DFT results

## NbTa2CN2 (P-6m2)
PET-OMAD-S (machine-learned potential) results
volume: 11 Å³ per atom

## Al1 In1 Sb2 (Cm)
DFT (PBEsol) results
lattice parameter along the a axis: 16.63 angstrom
lattice parameter b: 4.473 angstrom
cell parameter along the c axis: 10.67 angstrom
volumetric mass density: 5.028 g/cm3
mean distance to the closest neighbouring atom: 2.706 angstrom
β angle of the conventional unit cell: 105.9 deg

## Br3 Cl1 Cs4 (Im-3m)
MACE-MPA-0 (machine-learned potential) results
volume: 41 Å³ per atom

## Co1 Cu1 Mn2 Sb2 (R3m)
PET-OMat-S (machine-learned potential) results
isotropic shear modulus μ (Hill approximation): 46.04 GPa
polycrystalline Young's modulus (Hill): 118.7 GPa
second-order elastic constant C11: 155.5 GPa
second-order elastic constant C12: 67.91 GPa
second-order elastic constant C13: 57.93 GPa
second-order elastic constant C33: 163.1 GPa